DFT results

Task: estimate the r2SCAN + SOC result for Ba2SnTe2S2 (P21/m) (remark: The undoped crystal's own electrons and holes change the coefficient by 10 μV/K or more up to 10¹⁸ per cm³ at 900 K, and the second set's often at heavier doping and lower temperature too. Those values hang on the gap, and on giving electrons and holes the same relaxation time. r2SCAN usually makes a gap too narrow. HSE06 gives these bands a gap of 1.30 eV).
Answer: undoped Seebeck coefficient with scattering by density of states (600 K) -322 μV/K and undoped Seebeck coefficient with scattering by density of states (900 K) -271 μV/K

Q: What does r2SCAN give for PrRu3B2 (P6/mmm)?
A: The electron phonon coupling lambda is 0.63, the three lowest branches share of lambda is 42 %, the superconducting temperature without 4f moments is 2.8 K, the superconducting temperature anisotropic without 4f moments is 4.1 K, the superconducting temperature by McMillan's formula without 4f moments is 3.3 K and the superconducting temperature by Allen and Dynes formula without 4f moments is 3.4 K.

Q: What does r2SCAN give for AgAlSeS (I212121) (remark: without LO-TO splitting)?
A: The highest zone-center phonon frequency is 429 cm⁻¹.

Q: What does r2SCAN give for Ti5Si4 (Pnma)?
A: The mean phonon frequency (Ti) is 244 cm-1 and the mean phonon frequency (Si) is 325 cm-1.

Q: What does r2SCAN+U and HSE06 give for BaCoO2 (P3121)?
A: The electronic permittivity is 3.93, the ionic permittivity is 9.14, the refractive index is 1.98, the birefringence is 0.028, the reflectance below the gap is 0.108 and the electronic polarisability is 7.94 Å³ per formula unit.

Q: What does HSE06 + SOC give for Ga3AsTe2Se (Cm)?
A: The undoped conductivity over relaxation time (900 K) is 0.0018 ×10¹⁸ per Ω m s.

Q: What does r2SCAN + SOC give for holes in PbP7 (P21/c) (remark: The undoped crystal's own electrons and holes change the coefficient by 10 μV/K or more up to 10¹⁸ per cm³ at 900 K, and the second set's often at heavier doping and lower temperature too. Those values hang on the gap, and on giving electrons and holes the same relaxation time. r2SCAN usually makes a gap too narrow. HSE06 gives these bands a gap of 1.21 eV)?
A: The highest power factor over relaxation time (300 K) is 7.4 ×10¹⁰ W/(m K² s), the highest power factor over relaxation time (600 K) is 20 ×10¹⁰ W/(m K² s) and the highest power factor over relaxation time (900 K) is 29 ×10¹⁰ W/(m K² s).

Q: What does r2SCAN + SOC give for electrons in the conduction band of wurtzite aluminum antimonide (P63mc)?
A: The Seebeck coefficient at 300 K (doping 1e+18 per cm³) is -614 μV/K, the Seebeck coefficient at 300 K (doping 1e+19 per cm³) is -416 μV/K, the Seebeck coefficient at 300 K (doping 1e+20 per cm³) is -223 μV/K and the Seebeck coefficient at 300 K (doping 1e+21 per cm³) is -63 μV/K.